Calculated properties

compound; space group; system; theory; remark; result
hexagonal pentatitanium trisilicide; P63/mcm, hexagonal; one H atom captured by the Si monovacancy, H adjacent to 3 Ti; r2SCAN; rough, from a coarse k-mesh; relaxation volume ΔV_rel -3.8 Å3
O-terminated TiN(111) (1 ML of O on the sites of the next N layer, with H on one third of the O atoms); -; "surface Ti atom (bonded to 3 O and H, and to Cl of the adsorbate; 0.6 Å above the adsorbate-free surface's top heavy atom) beside intact adsorbed TaCl5, adsorbed at a surface density of 1.08 × 10¹⁴ per cm²"; PBEsol ΔSCF on r²SCAN+rVV10 geometries; "its lab check passed, but had no case like this; an idealized termination; its calibration, in a metal, may not carry over; a bond of the surface opens"; Ti 2p3/2 core-level binding energy relative to EF (calibrated against one experimental peak) 455.75 eV
amorphous InGaZnO_x (In/Ga/Zn molar ratio 4/1/1); -; "In atom (neighbours O at 2.14, 2.16, 2.16, 2.21, 2.34 and 2.39 Å; nearest metal Zn at 3.07 Å; 2.65 Å from the defect) at interstitial H (charge +1; as a hydroxyl; nearest metals In at 2.5 Å, In at 2.6 Å, In at 2.6 Å, In at 2.7 Å and Ga at 2.8 Å)"; LAK ΔSCF on r²SCAN geometries; "not checked against measurements; a learned potential made the glass; without the cell's charged background, about 0.2 eV higher per unit of positive charge"; In 3d core-level binding energy shift relative to the In average in the defect-free film 0.55 eV
the reaction CH2CHCH2* → CH2CHCH* + H* on Si-terminated MnP-type RhSi(011) (axes b < a < c) precovered with 10.1 Si per nm²; -; 1.58 nm² cell; optB88-vdW//rev-vdW-DF2; "not checked against measurements; the surface itself rearranges; an adsorbed state may be short-lived; the search may have missed a lower arrangement of the layer"; ΔEr (each adsorbed species calculated separately) -0.40 eV
theta-alumina; -; oxygen vacancy (VO), O site in a shell of 3 Al, mean radius 1.79 Å, charge states 0 and -1 with net moments of 0 μB and 1 μB respectively; DD-r²SCAN; -; "transition level ε(0/-1) measured from the VBM 7.74 eV; transition level ε(0/-1) measured down from the CBM 0.91 eV"
otherwise adsorbate-free GaN(11-20) surface; -; reaction Cl* + H* → HCl(g) (recombinative desorption) at two bonded surface atoms (Ga-Cl and N-H), A = 1.14 nm² per surface cell; rev-vdW-DF2//r²SCAN+rVV10; "not checked against measurements; other bonds change too"; "reaction energy including product desorption 2.17 eV; energy change of reaction up to the adsorbed products 1.81 eV; energy of desorption of the gaseous product 0.36 eV"
t-phase ZrO2 (P42/nmc) with 12.5% Al (cation-site basis) and 3.12% compensating O vacancies (O-site basis); -; +2% biaxial strain relative to the polar phase's (111) plane, lowest-energy orientation for this phase, one Zr28Al4O62 SQS cell; PBEsol; "not checked against measurements; the tetragonal cell is distorted, and is tetragonal only on average"; "shortest pseudocubic lattice parameter 5.072 Å; length of the middle pseudocubic axis 5.091 Å; longest pseudocubic lattice constant 5.214 Å"
otherwise adsorbate-free In0.25Ga0.75N(10-10) surface; -; "reaction NH3(g) + CH3* → NH2* + CH4(g) (exchange with a surface group; the molecule's H atom bonds to the surface group's C atom, and the rest of the molecule stays on the surface) at a surface Ga atom, neighbouring N site occupied by H, cell area 1.39 nm²"; HSE06-D3(BJ)//r²SCAN+rVV10; "not checked against measurements; one random arrangement of the alloy"; "energy of adsorption before reaction, with negative values for bound states -1.57 eV; reaction energy with both reactants and products at infinite separation -0.34 eV; ΔE_rxn from the separated reactants to the adsorbed products, prior to desorption -0.63 eV; energy of desorption of the gaseous product 0.29 eV"
(0001) surface of ruthenium with every fcc hollow occupied by one hydrogen atom; -; Al atom (bonded to C and 2 Cl, and to Ru of the surface) of intact adsorbed AlMeCl2, adsorbed at a surface density of 0.99 × 10¹⁴ per cm²; RPBE ΔSCF on r²SCAN+rVV10 geometries; not checked against measurements; core-level Al 2p3/2 binding-energy shift (relative to Al bonded to C and 2 Cl in gaseous AlMeCl2, after adding the adsorbate-free surface's work function) -3.32 eV
rutile tin dioxide; -; substitutional manganese impurity at the tin site (MnSn), charge +1, spin 2, about C2v symmetry, nucleus: O with 1 Mn at 1.85 Å and 2 Sn at 2.11 Å, 1.85 Å from the atom with the most spin; HSE06; -; atomic p spin population ρp (PAW sphere) -0.021 electrons
reaction Ir(MeCp)(chd)* → Ir(chd)* + (MeCp)* on Ir(211) precovered with 7.7 O per nm²; -; 1.82 nm² cell, chd: 1,3-cyclohexadiene; rev-vdW-DF2; this method missed its lab check on clean surfaces' barriers; transition-state level on the energy profile, with the gas-phase reactant as zero -2.33 eV
amorphous indium-zinc oxide (1:2 In:Zn); -; "O atom (bonded to 3 In and 1 Zn; to 2 In and 2 Zn without the defect; 1.91 Å from the defect) at an O vacancy holding two H (charge 0; as two H on metals; the missing O was bonded to 1 In and 3 Zn; nearest metals Zn at 1.8 Å, In at 1.8 Å, Zn at 2.2 Å, Zn at 2.7 Å and In at 3.2 Å)"; HSE06 on r²SCAN geometries; "such values missed their lab check; a learned potential made the glass; the sign means little, as η is near 1"; ¹⁷O quadrupole coupling constant (C_Q) -2.46 MHz
α-cristobalite SiO2(101) with a single-silanol density of 4.9 nm⁻²; -; "band of the Si-O stretch of OH bonded to Si (mixed with the bend of OH bonded to Si; motion of the slab's own bonds; 5 modes per cell) at the reacting site before the step O-SiMe3* + HfCl4 → O-HfCl3* + SiMe3Cl (earlier: SiMe3(NMe2) binds at O-H and loses NMe2 as HNMe2), in-plane cell area of 1.6 nm²"; r²SCAN+rVV10; -; "mean bond length ⟨r⟩ of the stretching bonds 1.629 Å; Cartesian force constant of the bonded pair projected onto the bond axis 26.4 eV/Å²; relative contribution of the named vibration to the band 52 %"
CF2 on clean IrO2(110); -; 0.83 intact molecules per nm²; vdW-DF2; "the same calculation in r2SCAN+rVV10 missed its lab check; the thin slab distorts; at best metastable, as a reacted form is lower in r2SCAN+rVV10"; E_ads (negative for stable adsorption) -2.68 eV
fourth transition state in the aqueous cleavage of the Si-O bond of Si(C6H5)(OH)2-OSiH3 (a cluster model of a low-k film or a silane's monolayer) by HF with H3O⁺; -; "3 further explicit waters, etchant at 1 mol/L, its parts already together, associative path; at this point: Si-O breaks"; ωB97M-V/SMD//B3LYP-D4; -; "Wiberg bond index (WBI) for the Si-O bond to the departing group 0.18; charge of the central Si in Knizia's intrinsic atomic orbital scheme 1.86 e; intrinsic atomic orbital (IAO) charge of the departing oxygen -0.87 e"
monoclinic hafnium oxide; P21/c, monoclinic; nitrogen–calcium defect pair (NO–CaHf), charge +2, spin 1/2, on the O site with 3 Hf at a mean 2.08 Å, about C1 symmetry, nucleus: O with 1 N at 1.36 Å, 2 Hf at 2.12 to 2.40 Å and 1 Ca at 2.29 Å, 1.36 Å from the atom with the most spin; HSE06; -; "¹⁷O principal hyperfine coupling constant (smallest in magnitude) 7.60 MHz; ¹⁷O principal hyperfine coupling constant (middle by magnitude) 10.4 MHz; largest-magnitude principal value of the ¹⁷O hyperfine tensor -59.2 MHz; core contribution to the ¹⁷O Fermi contact term 16.6 MHz"
bare Rh(111); -; ordered monolayer of the amine C10H6F17N (R-NH2 → RNH2*, R = 1H,1H,2H,2H-perfluorodecyl), 2.68 molecules per nm², 1 per cell; rev-vdW-DF2; not checked against measurements; "grafting energy per molecule from the vapour onto the ungrafted surface (favourable when negative) -1.91 eV; area-normalised energy of reaction between the uncoated substrate and the vapour (negative when exothermic) -5.1 eV/nm²; work function of the unfunctionalized surface 5.45 eV"
MoP; P-6m2; Bi migration by the vacancy mechanism, on Mo's site, paired with a vacancy of Mo; RPBE on r²SCAN geometries; "not checked against measurements; a structure wasn't relaxed in its final electronic state; a saddle isn't fully relaxed; an upper bound; activation energies built on it missed their lab check"; "migration energy in the (001) plane 3.81 eV; maximum saddle-point energy of the dopant-moving jumps, with the lowest dopant–vacancy pair as zero 1.33 eV"
Si substituting for Mo at the coincidence interface of tetragonal MoSi2(110) with Si-terminated 3C-SiC(111); -; antisite at an Mo site, 1.4 Å from the interface plane, 0.71 nm² of interface per antisite, matching 4:9 surface unit cells, rotated 0.1°, SiC at -2% and -2.3% strain; r2SCAN; "not checked against measurements; an idealized interface, with no sites tried inside the SiC"; segregation energy relative to a substitutional site in bulk MoSi2 (negative = favorable segregation) -2.14 eV
missing O atom near the interface of a HfO2 film on GaN(0001); -; 3.3 Å inside the a-HfO2 layer, measured from interface 1 with the Ga-face (0001) of GaN, site bonded to 4 Hf atoms; HSE06; "one site in one model; the defect moves or rebonds away from this site"; "total spin moment in charge state +2 0.00 μB; smallest Hf-Hf interatomic distance across the vacant site (charge state +2) 3.32 Å"
amorphous gallium-zinc oxide (5:1 Ga:Zn); -; "O atom (of a hydroxyl; neighbours Ga at 1.87 Å (which has 5 O), Ga at 2.03 Å (4 O); H at 0.970 Å; 0.97 Å from the defect) at interstitial H (charge -1; as a hydroxyl; nearest metals Ga at 2.4 Å, Ga at 2.6 Å, Ga at 2.7 Å, Zn at 3.0 Å and Ga at 3.2 Å)"; LAK ΔSCF on r²SCAN geometries; "a learned potential made the glass; metals trap two of the electrons; without the cell's charged background, about 0.2 eV higher per unit of positive charge"; O 1s core-level binding energy shift relative to the O average in the defect-free film 0.59 eV
InN(000-1) with adsorbed H; -; "reaction Al(CH3)3(g) + H* → Al(CH3)2* + CH4(g) (exchange with a surface group; the molecule's C atom bonds to the surface group's H atom, and the rest of the molecule stays on the surface) at a surface N atom, θ(H) = 3/4, in-plane cell area 1.30 nm²"; ωB97M-V//r²SCAN+rVV10; not checked against measurements; "energy of adsorption before reaction, with negative values for bound states -2.54 eV; reaction energy with both reactants and products at infinite separation -1.19 eV; ΔE_rxn from the separated reactants to the adsorbed products, prior to desorption -1.41 eV; energy of desorption of the gaseous product 0.22 eV"
TiO2 (anatase, 16 f.u.) with Ti partially replaced by 1 Gd and 1 Ta; -; most stable of the configurations tested, unstressed P1 structure, axes as in ideal anatase with a ≤ b, single-domain constant-strain values at 0 K; PBEsol; "the same calculation in r2SCAN+rVV10 missed its lab check; the cell is polar, so this may be a frozen ferroelectric's response"; "lowest principal static dielectric constant 29.8; intermediate principal static dielectric constant 55.2; maximum static dielectric eigenvalue ε_max 63.6"
HfZrO4; Pc; vacancy of Hf, net spin 0 μB at charge 0 and 1 μB at charge -1; r2SCAN; "the same atoms are lower as another defect; this method missed its lab check"; "transition level ε(0/-1) measured from the VBM 0.68 eV; transition level ε(0/-1) measured down from the CBM 3.78 eV"
interstitial C near the SiO2/4H-SiC interfaces on both polar faces (model 3); -; SiO2/4H-SiC(0001) Si-face interface 1, 4.8 Å into the amorphous SiO2, neighbours 1 O, 1 Si at q = +2 and 1 O, 2 Si at q = -2; HSE06; "one site in one model; a lower electronic state wasn't relaxed; includes a wider rearrangement of the stack; the defect moves or rebonds away from this site; not converged with the cell's size; its depth differs with its charge; this method missed its lab check"; Hubbard U of the defect level, U_eff, with q = -1 as the middle charge state 0.64 eV
bixbyite In2O3; Ia-3; Os on In's site, on the In site with 6 O neighbours at a mean 2.18 Å, net spin 2 μB at charge +3 and 3 μB at charge +2, in a metastable form at charge +3; DD-r²SCAN; such values missed their lab check; vertical emission energy for radiative capture of an electron by the defect in charge state +3 2.02 eV
Si–N bond cleavage in the silicon nitride cluster model Si(NH2)(OH)2-NHSiH3 by F⁻ with NH4⁺ in aqueous solution; -; extra explicit H2O: 3, etchant: 1 mol/L, preassociated, mechanism: associative; ωB97M-V/SMD//B3LYP-D4; this method missed its lab check; "reactant-complex free energy at 25 °C, referenced to the free reactants 22.9 kJ/mol; first transition-state free energy referenced to the reactants at infinite separation (silicon–fluorine bond formation, 25 °C) 38.1 kJ/mol; free energy of intermediate 1 (adduct) at 25 °C with respect to the separated reactants 26.7 kJ/mol; Gibbs energy ΔG of transition state 2 (transfer of hydrogen) relative to the infinitely separated reactants at 25 °C 42.8 kJ/mol; ΔG(IM2) relative to isolated reactants (adduct, T = 25 °C) 16.9 kJ/mol; Gibbs free energy of TS3 (Si-N bond cleavage and H transfer) relative to the separated reactants at 25 °C 24.0 kJ/mol"
non-crystalline InGaZnO4 formed by cooling at 3 kelvin per picosecond; -; "Zn atom (bonded to 5 O; 2.26 Å from the defect) at an O vacancy with one H 3.7 Å away (charge -1; as H on metal; the missing O was bonded to 1 In, 1 Ga and 2 Zn; the metals nearest to the vacant site are Ga at 1.2 Å, Ga at 1.7 Å, Ga at 2.8 Å, Zn at 3.0 Å and In at 3.3 Å)"; r2SCAN; "such values missed their lab check; a learned potential made the glass; it may ionize in a larger cell; metals trap two of the electrons, and in HSE06 such forms are almost never as stable as charge +1; the sign means little, as η is near 1"; "⁶⁷Zn quadrupole coupling C_Q (eQV_zz/h) -18.3 MHz; asymmetry ηQ of the quadrupole coupling tensor 0.99"
abstraction Al(C2H5)3(g) + Br(g) → Al(CH3CH)(C2H5)2(g) + HBr(g); -; -; PBE0-D3(BJ)//ωB97X-D3(BJ); -; reaction enthalpy ΔHr (298 K) 15.1 kJ/mol
4H-silicon carbide; -; scandium–chlorine defect pair (ScSi–ClC), 4H polytype, charge +1, spin 1/2, on the quasi-cubic site of C and the quasi-cubic site of Si, about Cs symmetry, nucleus: Sc with 4 C at 2.06 to 2.36 Å and 1 Cl at 2.49 Å, part of the defect, 4.11 Å from the atom with the most spin; DD-PBE0 on HSE06 geometries; not checked against measurements; ⁴⁵Sc quadrupolar coupling constant CQ -43.9 MHz
HfSiO4; I41/amd; Ti on Hf's site next to a vacancy of O, charge +1, spin 1/2, about Cs symmetry, nucleus: Ti with 7 O at 2.02 to 2.50 Å, part of the defect and with the most spin; DD-PBE0 on HSE06 geometries; -; local spin population from Voronoi analysis 0.921 electrons
F_S defect in freestanding single-layer 2H-WS2 at −2% biaxial strain; -; -; dielectric-dependent range-separated hybrid r²SCAN; such values missed their lab check; "transition level ε(+1/0) measured from the VBM 1.56 eV; transition level ε(+1/0) measured down from the CBM 1.56 eV; vacuum-referenced (+1/0) charge transition level -4.80 eV; transition level ε(0/-1) measured from the VBM 2.47 eV; transition level ε(0/-1) measured down from the CBM 0.65 eV; vacuum-referenced (0/-1) charge transition level -3.89 eV"